Simulation summary

[DFT (PBEsol)] SrPbCdO2Cl2 (Cm), Br_Cl center (next to 2 Cd and 2 Sr), 1 in 8: ΔE_sub = 0.3 eV
[DFT-LDA] TaPd9Sb2 (P4/mmm), Zn_Pd center (site 1 of 4), 5.56% Zn: mean density of states in a window of roughly ±0.4 eV centred on EF = 0.640 states/eV per atom
[HISS+SOC] Cs3H2F (Immm) (remark: doubtful): average electron effective mass = 0.75 m0
[HISS] (100) VW2GeSi5 surface (Fmm2), 4.5 Å film: WF = 4.5 eV